HfMo5 in Cmmm; r2SCAN; volume: 16.3 Å³/atom